DFT results

Calculations on MeSH adsorbed on bare monoclinic HfO2(-111) (coverage 0.76 per nm², intact) with r²SCAN+rVV10 (remark: at best metastable, as a reacted form is lower in r2SCAN+rVV10) yield a deformation energy of the substrate of 0.19 eV, an E_def(adsorbate) of 0.05 eV, an interaction energy (E_int) of the distorted fragments, adsorbate and surface of -1.36 eV, a nonlocal dispersion contribution to the adsorption energy of -0.28 eV, a ΔE_ZPE on adsorption of 0.05 eV and an ω_max of the adsorbate (harmonic) of 3144 cm⁻¹.